* HgSb₂O₆ (space group P3̄1m, #162): PBE (remark: doubtful) mean electronic dielectric constant ε_∞ 5.255, directionally averaged long-wavelength refractive index 2.292
* ordered ZnTe₀.₇₅S₀.₂₅ (space group P4̄3m, #215): PBEsol (remark: doubtful) mean electronic dielectric constant ε_∞ 8.542, directionally averaged long-wavelength refractive index 2.923
* In2C3N6 (space group R-3c): r2SCAN mean electronic dielectric constant ε_∞ 3.829, directionally averaged long-wavelength refractive index 1.957, double refraction (n_e − n_o) 0.582
* ordered BaHf₀.₅Zr₀.₅O₃ (space group P4/mmm, #123): PBEsol mean electronic dielectric constant ε_∞ 4.837